Calculated properties

crystal & symmetry & system & theory & remark & result \\
\hline
NaTa$_3$O$_8$ & Pmmn & +2.4% [010] uniaxial strain, lateral dimensions fixed & DFT-PBEsol & - & energy relative to the unstrained cell 2.969 meV/atom; uniaxial stress, positive in tension 3.062 GPa \\
VAsO$_5$ & Pmn2$_1$ & (001) biaxial strain, ε = -0.75% & PET-OMat-S+D3(BJ) (machine-learned potential) & - & energy relative to the unstrained cell 0.348 meV/atom; mean in-plane stress, positive in tension -0.591 GPa \\
SnGeO$_4$ & P2$_1$/c & (001) biaxial strain, ε = +1% & rigid-ion Morse (force field) & - & energy relative to the unstrained cell 3.005 meV/atom; mean in-plane stress, positive in tension 4.447 GPa \\
pre-perovskite PbTiO$_3$ & - & (001) biaxial strain, ε = +3% & PET-OMat-S (machine-learned potential) & - & energy relative to the unstrained cell 5.346 meV/atom; mean in-plane stress, positive in tension 1.774 GPa \\
GeSi7 & P-43m & -1.5% biaxial strain in the (001) plane & PET-OMat-S (machine-learned potential) & - & energy relative to the unstrained cell 4.636 meV/atom; mean in-plane stress, positive in tension -2.470 GPa \\
Ge2Si3 & R-3m & +1.5% biaxial strain in the (11-20) plane & Tersoff (force field) & - & energy relative to the unstrained cell 5.433 meV/atom; mean in-plane stress, positive in tension 2.699 GPa \\
Si2GeSn & P-4m2 & -0.75% biaxial strain in the (001) plane & MACE-MPA-0 (machine-learned potential) & - & energy relative to the unstrained cell 0.799 meV/atom; mean in-plane stress, positive in tension -0.699 GPa \\
hexagonal GaP & - & +1.6% biaxial strain in (10-10), no Poisson relaxation & GFN1-xTB (tight binding) & - & energy relative to the unstrained cell 5.767 meV/atom; mean in-plane stress, positive in tension 2.473 GPa \\
ScLuO3 & P3m1 & +3.6% biaxial strain in the (0001) plane & DFT-PBE & doubtful & energy relative to the unstrained cell 25.85 meV/atom \\
Y2Sc3N5 & R-3m & +0.5% biaxial strain in the (0001) plane & PET-OMat-S+D3(BJ) (machine-learned potential) & - & energy relative to the unstrained cell 0.780 meV/atom; mean in-plane stress, positive in tension 2.014 GPa \\
Cs$_2$PdF$_6$ & Fm-3m & ε_[111] = +2%, uniaxial & WC & - & energy relative to the unstrained cell 0.517 meV/atom; uniaxial stress, positive in tension 0.382 GPa \\
C11b MoSi$_2$ & - & (110) biaxial strain, ε = +2% & CHGNet 0.3.0 (machine-learned potential) & - & energy relative to the unstrained cell 7.119 meV/atom; mean in-plane stress, positive in tension 3.696 GPa \\
Pb$_4$SSe$_2$Te & R3m & (0001) biaxial strain, ε = -1% & GFN1-xTB (tight binding) & - & energy relative to the unstrained cell 1.185 meV/atom; mean in-plane stress, positive in tension -0.733 GPa \\
Fe$_3$Pt$_3$Pd$_2$Ni$_4$ & Pmm2 & +2.25% shear, axes [010] and [100] & EAM (force field) & - & energy relative to the unstrained cell 1.492 meV/atom; shear stress 1.694 GPa \\
β-SiC & - & (001) biaxial strain, ε = -0.5% & Tersoff (force field) & - & energy relative to the unstrained cell 0.780 meV/atom; mean in-plane stress, positive in tension -2.494 GPa \\
Sc$_2$In$_2$AlGaN$_6$ & Pm & (010) biaxial strain, ε = -0.5% & DFT-PBE & - & energy relative to the unstrained cell 0.792 meV/atom; mean in-plane stress, positive in tension -2.084 GPa \\
AlB$_2$N$_3$ & Cm & ε_[001] = +1%, uniaxial & DFT-PBE & - & energy relative to the unstrained cell 0.491 meV/atom; uniaxial stress, positive in tension 1.859 GPa \\
CdZn$_3$S$_2$Te$_2$ & P-4m2 & (001) biaxial strain, ε = -0.8% & DFT-PBE & - & energy relative to the unstrained cell 0.844 meV/atom \\
CsPbSnI$_5$ & Fmmm & ε_[010] = +0.5%, uniaxial & DFT-PBE & - & energy relative to the unstrained cell 0.069 meV/atom; uniaxial stress, positive in tension 0.107 GPa \\
Co$_2$NiSi$_6$ & P-3m1 & +2.4% biaxial strain in (11-20), no Poisson relaxation & GFN1-xTB (tight binding) & - & energy relative to the unstrained cell 14.19 meV/atom; mean in-plane stress, positive in tension 6.112 GPa \\
InPO$_4$ & Pnma & ε_[010] = -2.4%, uniaxial & DFT-r2SCAN & - & energy relative to the unstrained cell 3.462 meV/atom; uniaxial stress, positive in tension -3.364 GPa \\
Cd$_7$S$_5$Se$_2$ & R3m & (0001) biaxial strain, ε = -3% & DFT-PBE & - & energy relative to the unstrained cell 14.06 meV/atom; mean in-plane stress, positive in tension -2.781 GPa \\
TiW$_4$Ru$_5$ & P4/mmm & (001) biaxial strain, ε = +2.4% & PET-MAD-S 1.6 (machine-learned potential) & - & energy relative to the unstrained cell 22.90 meV/atom; mean in-plane stress, positive in tension 9.863 GPa \\
α-quartz SiO$_2$ & - & ε_[1-100] = +1%, uniaxial & CHGNet 0.3.0+D3(BJ) (machine-learned potential) & - & energy relative to the unstrained cell 0.230 meV/atom; uniaxial stress, positive in tension 0.649 GPa \\